{"formula": "WCr2Ga", "sg": "P4/mmm", "xc": "DFT (r2SCAN)", "ΔHf [eV per atom]": 0.05}
{"formula": "Sc4AgAl3", "sg": "I4/mmm", "xc": "DFT (r2SCAN)", "average QTAIM atomic volume of Sc [Å^3]": 12.5, "average QTAIM atomic volume of Ag [Å^3]": 26.3, "average QTAIM atomic volume of Al [Å^3]": 26.8}
{"formula": "Cl4 Li1 Zr1", "sg": "No. 10", "xc": "r2SCAN+rVV10", "ΔHf [eV per atom]": -2.09}
{"formula": "Fe8 Nb3 Sn1", "sg": "No. 156", "xc": "DFT (r2SCAN)", "resistivity × MFP, worst axis [×10⁻¹⁶ Ω m²]": 20.0, "degree of spin polarization of the current [%]": -10}
{"formula": "Br8 K1 Np1 Pb2", "sg": "No. 10", "xc": "r2SCAN+U", "K 3p electron count per atom (filled states)": 6.0, "centroid of the occupied K 3p PDOS (E_VBM = 0) [eV]": -12.86, "Pb 6s electron count per atom (filled states)": 2.0, "centroid of the occupied Pb 6s PDOS (E_VBM = 0) [eV]": -7.23, "Pb 6p electron count per atom (filled states)": 1.3, "Np 6d electron count per atom (filled states)": 1.7}
{"formula": "Pb1 Se1", "sg": "No. 139", "xc": "r2SCAN shifted to the HSE06 gap+SOC", "calculated excess of the optical onset over the energy gap [eV]": 0.30, "direct optical absorption onset E_onset at 10 μm⁻¹ [eV]": 1.37, "α_dir(589 nm) [per μm]": 33, "maximum theoretical PV efficiency for a 0.5-micrometer-thick absorber (direct absorption only) [%]": 21.6}
{"formula": "C6H9N7O3", "sg": "No. 2", "xc": "r2SCAN+SOC", "electronic band gap at the r2SCAN+SOC level [eV]": 2.41}
{"formula": "TlAgB2Br8", "sg": "R-3", "xc": "r2SCAN+rVV10", "valence-band hole effective mass within the ab plane [m_e]": 2.8, "mh* along c [m_e]": 13}
{"formula": "Ag3 Y1", "sg": "No. 59", "xc": "DFT (r2SCAN)", "elastic modulus c44 [GPa]": 31.9, "elastic modulus c55 [GPa]": 16.8, "elastic modulus c66 [GPa]": 26.0}
{"formula": "Br1 I1 Tl2", "sg": "No. 123", "xc": "r2SCAN+rVV10", "ΔHf [eV per atom]": -0.79}
{"formula": "Ag6 Al5 Ga1", "sg": "No. 12", "xc": "DFT (r2SCAN)", "R at λ = 450 nm [%]": 73, "R at λ = 550 nm [%]": 75, "R at λ = 633 nm [%]": 76, "R at λ = 650 nm [%]": 76}
{"formula": "Ti2NiSi2", "sg": "C2/m", "xc": "DFT (r2SCAN)", "ΔHf [eV per atom]": -0.81}
{"formula": "As1 Ba2 Bi1 In1", "sg": "No. 11", "xc": "r2SCAN+rVV10", "atomic volume [A^3/atom]": 38.5}
{"formula": "Cu2 S1 Se2 Zr1", "sg": "No. 12", "xc": "r2SCAN shifted to the HSE06 gap", "calculated excess of the optical onset over the energy gap [eV]": 0.34, "direct optical absorption onset E_onset at 10 μm⁻¹ [eV]": 2.06, "α_dir(589 nm) [per μm]": 11, "maximum theoretical PV efficiency for a 0.5-micrometer-thick absorber (direct absorption only) [%]": 22.8}
{"formula": "C4H6ClLiO6", "sg": "No. 2", "xc": "r2SCAN+rVV10 shifted to the HSE06 gap", "refractive index at 589 nm in a direction 54° from the b axis": 1.53, "refractive index at 589 nm in a direction 40° from the b axis": 1.56, "principal refractive index at 589 nm (axis inclined 17° to c)": 1.62}
{"formula": "Pt1 Rh3 Sr2", "sg": "No. 166", "xc": "DFT (r2SCAN)", "ħω_p (intraband, unscreened) [eV]": 4.42, "smallest principal value of unscreened ħω_p [eV]": 4.33, "lowest plasmon energy [eV]": 9.18, "localized surface plasmon resonance quality factor −ε1/ε2 at 633 nm": 0.74, "percentage of solar radiation absorbed by an opaque slab [%]": 34, "daylight transmission at 10 nm thickness [%]": 28}